Crystal  Space group  Case  Theory  Remark  Result
AgSn2Bi  P21/m  -  WC  doubtful: it includes the strain energy of another functional's geometry  formation energy 0.0 eV per atom
TaSn2Pt2Se10  P-3m1  neutral Sn-on-Pt antisite, 45-atom cell  r2SCAN+D3(BJ)  -  density of states within about 0.4 eV of the Fermi level 0.185 states/eV per atom
HfTaGe (1 0 0)  P4/nmm  9.5 Å thick film  PBEsol  -  work function 4.2 eV
Sc3Ir2Cu (1 1 0)  P4/mmm  6.7 Å thick film  HSE06  -  density of states within about 0.2 eV of the Fermi level 0.493 states/eV per atom
Co4Pt5Ni4  I4/m  -  PBEsol  -  volume 12 Å³ per atom
YScCSe (11-20)  R3m  3.6 Å thick film  PBEsol  -  surface energy 1.2 J/m²
WNi4  C2/m  -  r2SCAN  -  longitudinal speed of sound in a polycrystal 5.053 km/s; transverse speed of sound in a polycrystal 2.236 km/s; elastic Debye temperature 328.7 K
In2Al2BAs5  R3m  Hf substituting for In (site 2 of 2), 1 in 8  PBE0  -  calculated widest gap near the Fermi level 0.492 eV; calculated gap between filled and empty levels 0.000 eV
Ti5Ru4Rh  P4/mmm  (110) surface, 4.3 Å film  r2SCAN  -  mean distance to the nearest neighbour 2.492 Å; distance between the film's outermost nuclei 2.113 Å; shortest distance between two atoms 2.472 Å
Li5HF4  R-3m  -  r2SCAN  -  calculated widest gap near the Fermi level 5.958 eV; calculated gap between filled and empty levels 5.958 eV
Mn6B2Si  Immm  Ni_Mn center (3-fold site), 1-in-24 replacement  PBEsol  doubtful  lattice constant a 6.637 Å; lattice constant b 6.736 Å; lattice constant c 7.532 Å; mean distance from the doped site to its 3 nearest neighbours 2.106 Å; change in volume per atom 0.607 %
TaPtZn2  P4mm  Mn_Ta center, 1-in-8 replacement  r2SCAN+rVV10  -  substitution energy 0.4 eV